Computed values

When Cu2 Gd3 O8 Y1 in No. 38 is calculated with MACE-MPA-0 (machine-learned potential), the highest Γ-point phonon frequency of the simulation cell is 562.5 1/cm.
We ran MACE-MPA-0 (machine-learned potential) on Ba1 O2 Sn1 in No. 59 and found that its highest Γ-point phonon frequency of the simulation cell is 621.4 1/cm.
We ran r2SCAN+D3(BJ) on C7NH3Se in P1 and found that its highest Γ-point phonon frequency of the simulation cell is 3205 1/cm.
We ran MACE-MPA-0+D3(BJ) (machine-learned potential) on Ba1 O4 Sb2 in No. 12 and found that its highest Γ-point phonon frequency of the simulation cell is 705.8 1/cm.
We ran DFT-LDA on ordered Si0.375Ge0.625 in No. 38 and found that its highest Γ-point phonon frequency of the simulation cell is 420.8 1/cm and its mixing energy relative to Si and Ge in the I4/mmm structure is 18.02 meV/atom.
We ran PET-OMat-S (machine-learned potential) on Ni2In3Au5Ag2 in Imm2 and found that its highest Γ-point phonon frequency of the simulation cell is 199.2 1/cm.
When Br1 Cl1 Cs1 Hg1 I1 in No. 11 is calculated with SevenNet-0 (machine-learned potential) (remark: doubtful: it relaxed to a cell whose proportions differ from the given one's by over 8%), the highest Γ-point phonon frequency of the simulation cell is 210.5 1/cm.
We ran PET-OMat-S (machine-learned potential) on TiVO4 in I41md and found that its highest Γ-point phonon frequency of the simulation cell is 767.9 1/cm and its energy of mixing ΔE_mix (reference states: VO2 and TiO2, both in space group P42/mnm) is 13.85 meV/atom.